Ni5GaSi (space group P4/mmm) by r2SCAN meta-GGA -> volume-normalized absorption cross section of a small nanosphere in water (400–700 nm) 21 μm²/μm³, volume-normalized absorption cross section of a small nanosphere in water (700–1350 nm) 3.3 μm²/μm³
La2RhIr3Sn4 (space group P-4m2) by r2SCAN meta-GGA -> volume-normalized absorption cross section of a small nanosphere in water (400–700 nm) 19 μm²/μm³, volume-normalized absorption cross section of a small nanosphere in water (700–1350 nm) 6.2 μm²/μm³
TiNiC (space group P-62m) by r2SCAN meta-GGA -> volume-normalized absorption cross section of a small nanosphere in water (400–700 nm) 10 μm²/μm³, volume-normalized absorption cross section of a small nanosphere in water (700–1350 nm) 4.6 μm²/μm³
Er5Ni3Al3Ge4 (space group Pmmn) by r2SCAN meta-GGA -> volume-normalized absorption cross section of a small nanosphere in water (400–700 nm) 13 μm²/μm³, volume-normalized absorption cross section of a small nanosphere in water (700–1350 nm) 4.3 μm²/μm³
GaZr2Te4 (space group C2/m) by r²SCAN+rVV10 -> volume-normalized absorption cross section of a small nanosphere in water (400–700 nm) 13 μm²/μm³, volume-normalized absorption cross section of a small nanosphere in water (700–1350 nm) 5.7 μm²/μm³
Ba2Pd3ZnGa4 (space group P-4m2) by r2SCAN meta-GGA -> volume-normalized absorption cross section of a small nanosphere in water (400–700 nm) 28 μm²/μm³, volume-normalized absorption cross section of a small nanosphere in water (700–1350 nm) 4.9 μm²/μm³
ordered Ni3Sn0.5Ge0.5 (space group P-6m2) by r2SCAN meta-GGA -> volume-normalized absorption cross section of a small nanosphere in water (400–700 nm) 23 μm²/μm³, volume-normalized absorption cross section of a small nanosphere in water (700–1350 nm) 4.2 μm²/μm³
Ca2Pt4CuSn3 (space group P-4m2) by r2SCAN meta-GGA -> volume-normalized absorption cross section of a small nanosphere in water (400–700 nm) 26 μm²/μm³, volume-normalized absorption cross section of a small nanosphere in water (700–1350 nm) 5.5 μm²/μm³
Ba3NiSn4 (space group Pmmn) by r2SCAN meta-GGA -> volume-normalized absorption cross section of a small nanosphere in water (400–700 nm) 15 μm²/μm³, volume-normalized absorption cross section of a small nanosphere in water (700–1350 nm) 6.6 μm²/μm³
V3WRu2 (space group Cmmm) by r2SCAN meta-GGA -> volume-normalized absorption cross section of a small nanosphere in water (400–700 nm) 7.8 μm²/μm³, volume-normalized absorption cross section of a small nanosphere in water (700–1350 nm) 3.0 μm²/μm³
MnP-type PdGe (space group Pnma) by r2SCAN meta-GGA -> volume-normalized absorption cross section of a small nanosphere in water (400–700 nm) 14 μm²/μm³, volume-normalized absorption cross section of a small nanosphere in water (700–1350 nm) 5.7 μm²/μm³
Ge2SbO6 (space group C2/c) by r2SCAN meta-GGA -> volume-normalized absorption cross section of a small nanosphere in water (400–700 nm) 1.4 μm²/μm³, volume-normalized absorption cross section of a small nanosphere in water (700–1350 nm) 5.5 μm²/μm³